Simulation summary

| Crystal | Space group | System | Method | Remark | Surface energy per unit area [J/m^2] |
|---|---|---|---|---|---|
| Rh4Co | R-3m | (11-20) surface, 4.0 Å film | r2SCAN+rVV10 | doubtful: it includes the strain energy of another functional's geometry | 2.80 |
| (11-20) C2Y3 surface | P-3m1 | 5.4 Å film | SG4 | doubtful: it includes the strain energy of another functional's geometry | 1.66 |
| (010) CuLa2Sn6 surface | Amm2 | 8.9 Å film | SevenNet-l3i5 (machine-learned potential) | - | 0.56 |
| (111) CeCs2I6 surface | Fm-3m | 13.6 Å film | HSE06 hybrid DFT | doubtful: it includes the strain energy of another functional's geometry | 0.03 |